compound & case & functional & remark & ground-state IAO charge of Zr [e] \\
\hline
amorphous SiO$_{2}$ with an amorphous ZrO$_{2}$ overlayer & Zr atom (bonded to 5 O at 1.93 to 2.17 Å; 2.0 Å from the defect's centre; 1.4 Å into the amorphous ZrO2 from the interface) at an O vacancy (charge +2; 0.3 Å into the amorphous ZrO2 from the interface) in a stack & DFT-HSE06 & one small model of the interface; includes a wider rearrangement of the stack; atoms move off their sites & 1.61 \\